Calculated properties

isolated Ni⁰–Os⁰ atom pair, lowest state found, V(r)/(Z_1Z_2e²/4πε_0r) by scalar-relativistic r2SCAN (remark: not checked against measurements) => interatomic screening function at 0.8 Å separation 0.0107, interatomic screening function at 0.9 Å separation 0.00698
amorphous In-Ga-Zn-O (In:Ga:Zn = 2:1:1), O atom (bonded to 2 In, 1 Ga and 1 Zn; 2.75 Å from the defect) at interstitial H (charge +1; as a hydroxyl; nearest metals In at 2.6 Å, Ga at 2.6 Å, In at 2.7 Å, Ga at 2.8 Å and In at 2.8 Å) by r2SCAN (remark: such values missed their lab check; a learned potential made the glass) => C_Q(¹⁷O) -2.90 MHz, quadrupolar asymmetry parameter ηQ 0.56
Al(N(CH3)2)(CH3)2 adsorbed on Al-terminated Al3Ti(110) by rev-vdW-DF2 (remark: some starts fell apart, so it may be short-lived) => shortest adsorbate-surface Al-Al bond length 2.61 Å, nearest surface Ti distance from adsorbate Al 2.96 Å, nearest surface Al distance from adsorbate C 2.23 Å, nearest surface Al distance from adsorbate N 2.00 Å, longest Al-C bond length in the adsorbate 2.20 Å, intra-adsorbate Al–N bond length 2.00 Å
isolated Sr⁰–Cd⁰ atom pair, lowest-energy spin-unrestricted solution found by scalar-relativistic PBE0 (remark: unlike r2SCAN's) => number of excess majority-spin electrons at a distance of 2.6 Å 0.00
substitutional Ag impurity at a lattice site 3.1 Å beneath the (100) surface of W by rev-vdW-DF2 => Ag height above the topmost atoms of the clean surface -3.09 Å, off-centre displacement of the silver atom 0.04 Å, distance from the silver atom to its nearest tungsten neighbor 2.73 Å, Ag Bader charge -0.47 e, maximum displacement of the host atoms 0.06 Å
reaction Ru(Cp)* → Ru* + (Cp)* on Ru(10-11) by optB88-vdW//rev-vdW-DF2 (remark: this method puts whole depositions too far uphill) => ΔE of reaction with adsorbates at infinite separation -0.03 eV
monoclinic ZrO₂, tellurium on the oxygen site, at the O site with 4 Zr neighbors (average distance 2.21 Å), spin moment 1 μB in the +5 charge state and 0 μB in the +4 charge state, with the +4 charge state in a metastable structure by HISS + one-dimensional multiphonon theory with HSE06 coupling (remark: it has rearranged away from the named sites; one charge is never the lowest (negative U); an unsure charge correction; the host also self-traps holes; the repulsion is overstated; depends on where the coupling is taken; such values missed their lab check badly, and real capture can be far faster) => direct non-radiative multiphonon capture cross-section for holes at room temperature, defect initially in charge state +4 5.5e-24 cm²
ZrO₂ + 6.25 at.% Ti (cation basis), orthorhombic Pbca, antipolar, in-plane cell vectors of the polar phase's (111) plane scaled by +1% biaxial strain, own orientation of lowest energy, one special quasi-random Zr₃₀Ti₂O₆₄ cell by r2SCAN+rVV10 (remark: not checked against measurements) => minimum pseudocubic lattice parameter 5.041 Å, bpc (apc ≤ bpc ≤ cpc) 5.089 Å, long-axis lattice parameter of the pseudocubic cell 5.273 Å
gas-phase reaction PCl3 → PCl2 + Cl by PBE0-D3(BJ) => bond dissociation enthalpy at 298 K 316.3 kJ/mol, entropy of reaction at 298 K and 1 bar 140 J/(mol K)
gaseous SnF3(NH2), name: amidotrifluorotin by binary-encounter-Bethe (BEB) theory on Hartree-Fock orbitals with an ωB97M-V threshold (remark: not checked against measurements) => total ionisation cross section σ_ion for 100 eV electrons 7.73 Å², total ionisation cross section σ_ion for 200 eV electrons 6.90 Å², total ionisation cross section σ_ion for 500 eV electrons 4.45 Å², total ionisation cross section σ_ion for 1000 eV electrons 2.80 Å²
amorphous In-Ga-Zn-O (In:Ga:Zn = 10:1:1), O atom (bonded to 2 In and 1 Zn; to 3 In without the defect; 3.55 Å from the defect) at interstitial H (charge -1; as a hydroxyl; nearest metals In at 2.4 Å, In at 2.5 Å, In at 2.6 Å, In at 2.7 Å and In at 2.9 Å) by r2SCAN (remark: such values missed their lab check; a learned potential made the glass; the structure isn't a minimum in HSE06; it may ionize in a larger cell; metals trap two of the electrons, and in HSE06 such forms are almost never as stable as charge +1; includes a lasting rearrangement of the glass) => C_Q(¹⁷O) 4.84 MHz, quadrupolar asymmetry parameter ηQ 0.31
gaseous IrOF4, name: tetrafluorooxoiridium by PBE0-D3(BJ)//ωB97X-D3(BJ) (remark: not checked against measurements) => vertical ionization energy 11.89 eV, adiabatic ionisation potential (AIP) 11.39 eV, vertical electron affinity 3.72 eV, adiabatic electron affinity (EA_a) 4.43 eV, vertical electron detachment energy of the anion 4.87 eV
rutile TiO₂ with 4 Ti replaced by Ta, plus 1 Ti vacancy, per 16 formula units, lowest-energy config. found, stress σ = 0, s.g. C2 by PBEsol (remark: not checked against measurements; the rutile cell can't hold a distortion that may lower it) => lowest non-acoustic phonon frequency at the gamma point (47-atom cell, LO-TO splitting omitted) 56 1/cm, highest Γ-point optical phonon frequency (47-atom cell, without LO-TO splitting) 890 1/cm
an interstitial O2 molecule in amorphous In-Ga-Zn oxide (In:Ga:Zn = 5:1:3), at a site beside a void where it rests at charge 0 as a triplet O2 molecule, with O bonded to Zn at 2.40 Å, In at 2.62 Å, and O bonded to no metal by DD-PBE0 (remark: a learned potential made the glass; not checked against measurements, and a related check on crystals missed; one site in one model) => (-2/0) transition level below the conduction band 0.77 eV, (-1/0) acceptor level below the conduction band 0.82 eV, (-2/-1) double acceptor level below the conduction band 0.73 eV
KC8 [Fddd], r2SCAN structure, axes a < b < c by PBEsol => mean Fermi velocity vF 6.67 ×10⁵ m/s
amorphous InGaZnO4 of low density (4.75 g/cm³), In atom (with a share of the trapped electrons; neighbours O at 2.09, 2.11, 2.22 and 2.33 Å; nearest metal In at 2.86 Å; 2.14 Å from the defect) at an O vacancy (charge 0; the missing O was bonded to 3 In; nearest metals In at 1.9 Å, In at 2.1 Å, In at 2.4 Å, Ga at 3.3 Å and Ga at 3.6 Å) by r2SCAN (remark: such values missed their lab check, which had only other elements; a learned potential made the glass; the sign means little, as η is near 1) => C_Q(¹¹⁵In) -293 MHz, quadrupolar asymmetry parameter ηQ 0.99
polar orthorhombic (Pca21) ZrO2 with Al on 6.25% of the cation sites and compensating vacancies on 1.56% of the O sites, (001) film at 0% biaxial strain, one quasi-random Zr30Al2O63 cell, single domain, axis 1 the long one and 3 along the polarization as counted from fluorite by r2SCAN+rVV10 (remark: not checked against measurements) => elastic tensor component C11 317 GPa, elastic tensor component C22 380 GPa, elastic tensor component C33 392 GPa, elastic tensor component C23 131 GPa, elastic tensor component C13 100 GPa, elastic tensor component C12 126 GPa
scandium and tantalum co-doped ZrO₂, antipolar orthorhombic phase (Pbca), at 6.25% and 6.25% of cation sites, respectively, 0 GPa, Zr₂₈Sc₂Ta₂O₆₄ quasirandom supercell, single configuration by r2SCAN (remark: not checked against measurements) => minimum pseudocubic lattice parameter 5.029 Å, bpc (apc ≤ bpc ≤ cpc) 5.085 Å, long-axis lattice parameter of the pseudocubic cell 5.254 Å
dissociation of gaseous CaI into Ca and I atoms by PBE0-D3(BJ)//ωB97X-D3(BJ) (remark: not checked against measurements) => bond dissociation energy (BDE) at 0 K 2.95 eV
first intermediate in the aqueous cleavage of the Ge-O bond of GeCl3-OGeH3 (a cluster model of GeO2) by F⁻, 3 further explicit waters, etchant at 1 mol/L, associative path; at this point: adduct by B3LYP-D4/C-PCM => Ge–O distance to the leaving group 1.795 Å, Ge–F bond distance (new bond) 1.853 Å, angle between the newly bound group and the leaving group at the reaction center 90 deg
bare Si(100), with buckled dimers (p(2×2)) versus amorphous Si2N2O with 1.7 NH2, 3.4 OH and 3.4 NH per nm², initial uptake of PCl3 with no inhibitor, precursor partial pressure 10 Pa by transition-state theory on rev-vdW-DF2//r2SCAN+rVV10 (no better than guessing on published processes) (remark: this method missed its lab check on sticking probabilities; first steps on ideal surfaces, not a film's selectivity; one patch of a glass that a learned potential made; the slab has a lower form; this approach missed its lab check on selectivity; uptake on Si2N2O may be too high; uptake on bare Si may be too high) => rate of uptake on bare silicon normalised to that on Si₂N₂O (log10 of the ratio, 400 °C) 8.7, rate of uptake on bare silicon normalised to that on Si₂N₂O (log10 of the ratio, 500 °C) 8.2, rate of uptake on bare silicon normalised to that on Si₂N₂O (log10 of the ratio, 600 °C) 7.6
amorphous SiO2 with 4.1 Si-CH3 per nm², recoil ejection of H from the surface, single recoil event of 5.086 eV, outermost H knocked outward at 0° to the surface normal, 1 H-C bond to the substrate, 1.45 nm² supercell at 0 K by r2SCAN molecular dynamics (remark: a learned potential made the glass) => kinetic energy of H along the surface normal at t = 1.83 fs 3.49 eV, kinetic energy of H along the surface normal at t = 4.27 fs 1.38 eV, kinetic energy of H along the surface normal at t = 8.17 fs 0.41 eV, kinetic energy of H along the surface normal at t = 16.93 fs 0.08 eV, kinetic energy of H along the surface normal at t = 31.77 fs 0.07 eV
amorphous In-Ga oxide (In:Ga = 1:2), O atom (bonded to 2 In and 2 Ga; 3.32 Å from the defect) at an O vacancy (charge +2; the missing O was bonded to 1 In and 2 Ga; nearest metals Ga at 2.1 Å, In at 2.1 Å, Ga at 2.2 Å, Ga at 2.6 Å and Ga at 3.4 Å) by HSE06 on r2SCAN geometries (remark: such values missed their lab check; a learned potential made the glass; includes a lasting rearrangement of the glass) => C_Q(¹⁷O) -3.66 MHz
the reaction 1/2 [RhCl(PF3)2]2(g) + 1/2 H2(g) → Rh(s) + 2 PF3(g) + HCl(g) by ωB97M-V with measured sublimation enthalpies (remark: this method missed its lab check) => reaction enthalpy ΔH at T = 298 K 0.57 eV
monoclinic HfO2(010) between Mo(110) electrodes with 5.6 more O per nm², Hf atom (bonded to 6 O at 2.05 to 2.20 Å and 1 Mo at 3.52 Å; 2.7 Å into the monoclinic HfO2(010) from the electrode's outer plane) in a stack by PBEsol ΔSCF on r2SCAN geometries (remark: atoms' shifts narrowly missed their lab check; one small model of the interface; a final state screened by an electron from the metal, up to 1 eV under the poorly screened one; the shift's zero is unsure by a few tenths of an eV; the frozen core made Hf's shifts 21% too large in test molecules) => Hf 4f CLS vs. mean BE in m-HfO₂(010) at 3–5.5 Å from the metal -0.41 eV, Hf 4f core-level shift in the initial-state approximation, relative to the average for atoms 3 to 5.5 Å from the metal in monoclinic HfO₂(010) 0.02 eV, screening part of the Hf 4f CLS vs. the mean line in m-HfO₂(010) at 3–5.5 Å from the metal -0.43 eV
H_i defect in amorphous In-Ga oxide, cation ratio In:Ga = 1:5, structure 7, 180 atoms per cell by DD-PBE0 + transition-state theory with r2SCAN prefactors (remark: a learned potential made the glass; the activation energy is too high, to judge by measurements) => log₁₀(D / cm² s⁻¹) in charge state +1 at 100 °C -19.4, log₁₀(D / cm² s⁻¹) in charge state +1 at 200 °C -15.5, log₁₀(D / cm² s⁻¹) in charge state +1 at 300 °C -12.9, log₁₀(D / cm² s⁻¹) in charge state +1 at 400 °C -11.1
polar orthorhombic (Pca21) HfO₂ with Ce on 6.25% of the cation sites, (111) layer under equibiaxial strain of +2%, one Hf₃₀Ce₂O₆₄ special quasi-random cell, domain-wall-free switching with interchange of spacer and polar sublayers by LDA (remark: the same calculation in r2SCAN+rVV10 missed its lab check; another path to the same state is lower; real films switch at far lower fields) => intrinsic coercive field from max. dE/dP along the path, forward switching 17.6 MV/cm, Ec,int from the path's maximum slope, backward direction 17.6 MV/cm
isolated Sr⁰–Y⁰ atom pair, ΔE = E_pair − ΣE_atom, lowest electronic state identified by scalar-relativistic r2SCAN (remark: not checked against measurements) => interaction potential at an internuclear distance of 1.3 Å 65.47 eV, interaction potential at an internuclear distance of 1.4 Å 45.35 eV, interaction potential at an internuclear distance of 1.5 Å 31.41 eV, interaction potential at an internuclear distance of 1.6 Å 21.76 eV, interaction potential at an internuclear distance of 1.8 Å 10.42 eV, interaction potential at an internuclear distance of 2 Å 5.018 eV
Sr and Ge co-doped wurtzite GaN (12.5% and 12.5% of cation sites, respectively), 0 GPa, Ga₃₆Sr₆Ge₆N₄₈ quasirandom supercell, single configuration by r2SCAN+rVV10 => effective coordination number of Ga 3.9, mean interatomic distance from Ga to its bonded neighbors 1.953 Å, effective coordination number of Ge 3.9, mean interatomic distance from Ge to its bonded neighbors 1.892 Å, effective coordination number of Sr 4.1, mean interatomic distance from Sr to its bonded neighbors 2.382 Å
one W atom on a free-standing trigonal-prismatic (1H) MoSe₂ monolayer with two adjacent Se top-bottom pairs missing by rev-vdW-DF2 on r2SCAN+rVV10 geometries (remark: the same calculation in r2SCAN+rVV10 missed its lab check; a lower state that displaces an atom of the sheet isn't counted) => E_sheet + E_free atom − E_sheet+atom at the most stable site 7.13 eV, most favorable site energy, adatom on the perfect sheet as reference -5.39 eV
the Σ9 (552)/(-1-12)[1-10] asymmetric tilt grain boundary in fcc Ir by r2SCAN + Landauer transport (remark: this method missed its lab check) => RA product 0.602 fΩ m², average probability that an electron coming from the (552) grain is reflected 54.3 %, average probability that an electron coming from the (1̄1̄2) grain is reflected 54.7 %, Landauer conductance per unit area 0.9049 ×10¹⁵ S/m²
the aqueous cleavage of the Si-H bond of Si(SiH3)3-H (a cluster model of silicon) by water (helped by F⁻), 3 further explicit waters, etchant at 1 mol/L, an alternative to the lowest path found, associative path by ωB97M-V/SMD//B3LYP-D4 (remark: this method missed its lab check) => Gibbs free energy barrier at 25 °C (largest rise from the reactants or any preceding minimum) 153.1 kJ/mol